Calculated properties

r²SCAN+rVV10 run on K₂Pu₃Cl₈ in C2/m, monoclinic finished: m*_DOS (electrons) = 4.0 m0, N_C (300 K) = 2e+20 cm^-3, spacing of the two lowest conduction bands in the spin channel of the CBM = 0.07 eV, ΔE from CBM to opposite-spin CBM = 0.88 eV, hole eff. mass = 3.5 m0, effective hole mass for density of states calculations = 3.3 m0
DFT-r2SCAN run on La2NSe in R3m finished: Re ε_r at 633 nm wavelength = 2.7, ε_2 at 633 nm = 4.5
DFT-r2SCAN run on ScAu₂Ge in Cmcm, orthorhombic finished: minimum gold–germanium bond distance d_min = 2.61 Å, minimum scandium–germanium bond distance d_min = 2.95 Å
DFT-r2SCAN run on Cr₃B₄ in Immm, orthorhombic finished: ε_2^inter(3 eV) = 13, ε_2^inter(5 eV) = 11
r²SCAN+U run on LiTl₂V₃F₁₂ in R3̄m, rhombohedral finished: conduction-band effective mass parallel to the ab plane = 6.6 m0, electron effective mass along c = 12 m0
DFT-r2SCAN run on SrAg₆Al₄ in P6̄m2, hexagonal finished: ħω_p (intraband, unscreened) = 5.68 eV, smallest eigenvalue of the unscreened plasma frequency tensor = 5.20 eV, lowest volume plasmon energy E_p = 9.94 eV, −Re(ε)/Im(ε) at a wavelength of 633 nm = 1.0, total solar absorptance of an opaque surface = 25 %, light transmittance τ_v of a 10 nm layer = 32 %
r²SCAN+rVV10 run on Y3Bi2Te in Immm finished: DOS at E_F with SOC = 0.32 per eV per atom
DFT-r2SCAN run on SmCdB5O10 in P21/c finished: formation enthalpy = -2.70 eV per atom
DFT-r2SCAN run on Ru₄RhPt₄ in I4/mmm, tetragonal finished: spectral reflectance R(λ) at 450 nm = 75 %, spectral reflectance R(λ) at 550 nm = 78 %, spectral reflectance R(λ) at 633 nm = 80 %, spectral reflectance R(λ) at 650 nm = 80 %
r²SCAN+U run on tavorite-type LiCo(SO₄)F finished: S quadrupolar coupling constant C_Q (absolute value) = 1.78 MHz, highest zero-field quadrupole resonance frequency of the S nuclei = 0.893 MHz, EFG tensor eigenvalue V_zz for F = 7.30 ×10²¹ V/m², F quadrupolar asymmetry parameter η_Q = 0.71
r²SCAN+rVV10 run on C16H15BrN2O2 in Cc finished: theoretical minimum direct energy gap = 1.57 eV
DFT-r2SCAN run on CuSeS in Pmn2₁, orthorhombic finished: EFG tensor eigenvalue V_zz for Cu = -1.18 ×10²¹ V/m², Cu quadrupolar asymmetry parameter η_Q = 0.15, Cu quadrupolar coupling constant C_Q (absolute value) = 6.28 MHz, highest zero-field quadrupole resonance frequency of the Cu nuclei = 3.15 MHz, EFG tensor eigenvalue V_zz for Se = 41.5 ×10²¹ V/m², Se quadrupolar asymmetry parameter η_Q = 0.22
r²SCAN+U run on Na2FeF6 in I4/mmm finished: total magnetic moment per atom = 0.44 Bohr magnetons per atom
DFT-r2SCAN run on Ti₆Ru₅Ga in Immm, orthorhombic finished: ħω_p (intraband, unscreened) = 2.86 eV, smallest eigenvalue of the unscreened plasma frequency tensor = 2.33 eV, lowest volume plasmon energy E_p = 14.75 eV, total solar absorptance of an opaque surface = 43 %, light transmittance τ_v of a 10 nm layer = 14 %, spectral extent of optical hyperbolicity = 0.00 eV
DFT-r2SCAN run on Sr₂Pd₃ in Cmce, orthorhombic finished: spectral reflectance R(λ) at 450 nm = 45 %, spectral reflectance R(λ) at 550 nm = 46 %, spectral reflectance R(λ) at 633 nm = 45 %, spectral reflectance R(λ) at 650 nm = 46 %
DFT-HSE06 run on IrCl6F2 in P21/c finished: theoretical E_g = 1.67 eV
r²SCAN+rVV10 run on BaCa2PuCl8 in P2/m finished: m*_DOS (electrons) = 0.51 m0, N_C (300 K) = 9.1e+18 cm^-3, spacing of the two lowest conduction bands in the spin channel of the CBM = 0.17 eV, ΔE from CBM to opposite-spin CBM = 0.25 eV, hole eff. mass = 22 m0, effective hole mass for density of states calculations = 13 m0
DFT-r2SCAN run on Ti₃Ga₂Al in Cmmm, orthorhombic finished: ρ × λ (worst axis) = 12.4 ×10⁻¹⁶ Ω m²
DFT-r2SCAN run on Zr₄Cu₃As₈ in P4̄m2, tetragonal finished: average Bader volume per Zr atom = 14.0 Å³, average Bader volume per Cu atom = 13.1 Å³, average Bader volume per As atom = 21.3 Å³
r²SCAN+rVV10 run on K₄La₃ScS₈ in R3̄m, rhombohedral finished: average Bader volume per K atom = 21.3 Å³, average Bader volume per La atom = 21.2 Å³, average Bader volume per Sc atom = 11.0 Å³, average Bader volume per S atom = 34.5 Å³
DFT-r2SCAN run on Nb₁₂ZnIn₃ in Pmmm, orthorhombic finished: partial DOS of Nb 4d states at E_F per eV and Nb atom = 1.45, partial DOS of Zn 3d states at E_F per eV and Zn atom = 0.052, partial DOS of In 5s states at E_F per eV and In atom = 0.037, partial DOS of In 5p states at E_F per eV and In atom = 0.40
DFT-r2SCAN run on ThIrGa in P6̄2m, hexagonal finished: σ_abs/V for a small spherical nanoparticle in water at λ = 400–700 nm = 13 μm²/μm³, σ_abs/V for a small spherical nanoparticle in water at λ = 700–1350 nm = 5.3 μm²/μm³
r²SCAN+rVV10 run on Cs₂RbAlSb₂ in Ibam, orthorhombic finished: mean atomic volume = 41.9 Å3/atom
r²SCAN shifted to the HSE06 gap run on Tl₂SnF₆ in P3̄m1, trigonal finished: n_∞ = 1.73, ion-clamped dielectric constant = 2.98, real part of the complex refractive index at 589 nm = 1.75, optical anisotropy Δn in the long-wavelength limit = 0.025, Δn at 589 nm = 0.028, Abbe number (ν_d) = 36
DFT-HSE06 run on C10H7Cu3I2N2S in C2/m finished: theoretical minimum direct energy gap = 2.52 eV, theoretical E_g^SOC = 2.37 eV, theoretical lowest direct bandgap including spin-orbit interaction = 2.47 eV
DFT-r2SCAN run on Ca₃Ag₇Ga₄ in C2/m, monoclinic finished: minimum silver–gallium bond distance d_min = 2.61 Å, minimum calcium–silver bond distance d_min = 3.10 Å
r²SCAN+rVV10 run on CsTl2Sn2Cl7 in Imm2 finished: electron effective mass along c = 1.0 m0, effective mass of electrons along the crystallographic b axis = 1.4 m0, electron m* (∥ a) = 3.0 m0
DFT-HSE06 run on Na₃AgZr₂Se₆ in C2/m, monoclinic finished: theoretical E_g = 1.74 eV
DFT-r2SCAN run on Ca₂YGaO in P4/mmm, tetragonal finished: Re ε_r at 633 nm wavelength = 5.8, ε_2 at 633 nm = 17
DFT-r2SCAN run on Cr5Rh6Sb in C2/m, 121Sb Mössbauer spectrum finished: isomer shift (IS) at the Sb site relative to InSb = 2.77 mm/s, Mössbauer quadrupole coupling of antimony = -0.59 mm/s, EFG tensor eigenvalue V_zz for Sb = 1.34 ×10²¹ V/m², Sb quadrupolar asymmetry parameter η_Q = 0.01
DFT-r2SCAN run on LaZrIn2 in Pmmm finished: g(E_F) = 0.58 per eV per atom
DFT-r2SCAN run on TmCoIn5 in P4/mmm finished: formation enthalpy = -0.28 eV per atom